First-principles data

With GGA-PBEsol, we obtain for substitutional Sb on the Mg site (12-fold site) in magnesium heptaboride [C2/m, No. 12] (sublattice concentration 1/8) a substitutional energy of 6.46 eV.

With LDA, we obtain for the FeRhNi₂(1 0 0) surface [I4/mmm, No. 139] (8.9 Å thin film) a net spin moment of 1.20 μB/atom.